Computed values

Compound, Symmetry, System, Functional, Remark, Surface energy [J/m²]
N3Nb2Ta, Cm, "(010)-oriented surface, thickness t = 4.4 Å", r2SCAN, doubtful: it includes the strain energy of another functional's geometry, 3.31